Simulation summary

[r2SCAN+rVV10] GaS in R-3m, tellurium atom occupying a gallium lattice site (Te_{Ga}), 1 in 14: substitutional energy = 4.06 eV
[DFT-HSE06] W3Se2Te4 in P3m1, arsenic atom occupying a selenium lattice site (As_{Se}) (site 2 of 2), 1 in 8 (remark: doubtful: it includes the strain energy of another functional's geometry): substitutional energy = 1.41 eV
[DFT-HSE06] Rh2NiInB in P2/m, Se substituting for B, 1 in 6 (remark: doubtful: it includes the strain energy of another functional's geometry): substitutional energy = 2.76 eV
[DFT-PBEsol] Pd6BBi2 in Fm-3m, tin atom occupying a bismuth lattice site (Sn_{Bi}), 1 in 8 (remark: doubtful): substitutional energy = -0.92 eV
[DFT-HSE06] Ge2Si in P1, carbon atom occupying a germanium lattice site (C_{Ge}) (site 2 of 8), 1 in 16: substitutional energy = 2.11 eV
[DFT (LDA)] ZnIn2S2Se2 in P1, phosphorus atom occupying a selenium lattice site (P_{Se}) (site 2 of 2), 1 in 10 (remark: doubtful: it includes the strain energy of another functional's geometry): substitutional energy = 1.95 eV
[DFT-r2SCAN] Sr2Pd3InGe4 in C222, antimony atom occupying a germanium lattice site (Sb_{Ge}) (site 2 of 3), 1 in 12: substitutional energy = -0.09 eV
[DFT-HSE06] BaSr2Mg in C2/m, Ag substituting for Mg, 1 in 8 (remark: doubtful: it includes the strain energy of another functional's geometry): substitutional energy = -0.15 eV
[DFT-PBEsol] RbKCuAs in P21/m, barium atom occupying a rubidium lattice site (Ba_{Rb}), 1 in 8: substitutional energy = 0.00 eV
[DFT-r2SCAN] MgCoCrS4 in Imma, phosphorus atom occupying a sulfur lattice site (P_{S}) (next to 2 Co, 1 Cr and 1 Mg), 1 in 16: substitutional energy = 1.97 eV
[DFT-PBEsol] Co4PdSe8 in I-4m2, Zn substituting for Co, 1 in 8: substitutional energy = 0.75 eV
[DFT-HSE06] SrH12O6Cl2 in P321, selenium atom occupying a chlorine lattice site (Se_{Cl}), 1 in 4: substitutional energy = 2.96 eV